With HSE06 hybrid DFT, we obtain for an interstitial hydrogen atom in orpiment (As2S3) a (1+/1−) transition level above the valence band of 1.76 eV and a (1+/1−) transition level below the conduction band of 0.96 eV. Calculations on F on S's site in 2H-WS2 in P63/mmc with DD-RSH-CAM yield a (1+/0) donor level above the valence band of 0.66 eV, a donor ionization energy (1+/0) of 0.96 eV, an acceptor ionization energy (0/1−) of 1.41 eV and a (0/1−) acceptor level below the conduction band of 0.21 eV. With HSE06 hybrid DFT, we obtain for beryllium substituting for aluminum in alpha-Al2O3 in R-3c a (3+/1+) transition level above the valence band of 0.24 eV, a (3+/1+) transition level below the conduction band of 7.85 eV, a (1+/0) donor level above the valence band of 0.81 eV, a donor ionization energy (1+/0) of 7.28 eV, an acceptor ionization energy (0/1−) of 1.22 eV and a (0/1−) acceptor level below the conduction band of 6.88 eV. Calculations on a sulfur-on-antimony antisite in rhombohedral CdAlSbS in R3m with HSE06 hybrid DFT yield a (1+/0) donor level above the valence band of 1.02 eV and a donor ionization energy (1+/0) of 0.02 eV. Calculations on an interstitial hydrogen atom in monoclinic LaCuTeS in P21/c with r2SCAN with HSE06 band edges yield a (1+/0) donor level above the valence band of 0.38 eV, a donor ionization energy (1+/0) of 0.68 eV, an acceptor ionization energy (0/1−) of 0.62 eV and a (0/1−) acceptor level below the conduction band of 0.44 eV. With HSE06 hybrid DFT, we obtain for Al on Zn's site in Mg2ZnS3 in Cc (remark: further charges may be stable) a (1+/1−) transition level above the valence band of 3.97 eV and a (1+/1−) transition level below the conduction band of 0.13 eV. Calculations on substitutional zinc neighboring an interstitial fluorine atom in c-Si with HSE06 hybrid DFT yield a (1+/0) donor level above the valence band of 0.07 eV, a donor ionization energy (1+/0) of 1.08 eV, an acceptor ionization energy (0/1−) of 0.44 eV and a (0/1−) acceptor level below the conduction band of 0.70 eV. With HSE06 hybrid DFT, we obtain for samarium substituting for calcium in orthorhombic Ca2TiO4 in Pnma (on the 4c site with fractional coordinates (0.22, 0.25, 0.49)) (remark: further charges may be stable; 4f levels left out) a (1+/0) donor level above the valence band of 5.09 eV and a donor ionization energy (1+/0) of 0.74 eV. With r2SCAN with HSE06 band edges, we obtain for a beryllium-on-germanium antisite in chalcopyrite BeGeAs2 (remark: further charges may be stable) an acceptor ionization energy (0/1−) of 0.04 eV, a (0/1−) acceptor level below the conduction band of 1.26 eV, a (1−/2−) double acceptor level above the valence band of 0.14 eV and a (1−/2−) double acceptor level below the conduction band of 1.16 eV. With r2SCAN with HSE06 band edges, we obtain for a zinc vacancy in monoclinic ZnTi(BO3)2 in P21/c a (2+/1+) double donor level above the valence band of 0.68 eV, a (2+/1+) double donor level below the conduction band of 3.70 eV, a (1−/2−) double acceptor level above the valence band of 1.15 eV and a (1−/2−) double acceptor level below the conduction band of 3.24 eV. Calculations on Ga on Zr's site next to Si on Zr's site in monoclinic ZrO2 in P21/c with PBE0 (remark: the host may rearrange around Ga_Zr–Si_Zr(+1)) yield a (1+/0) donor level above the valence band of 1.01 eV. Calculations on a cadmium-on-sodium antisite in monoclinic Na3Cd2AsO6 in C2/m (Wyckoff position 2a (0, 0, 0)) with DD-RSH-CAM (remark: further charges may be stable) yield a (1+/0) donor level above the valence band of 4.54 eV and a donor ionization energy (1+/0) of 0.03 eV.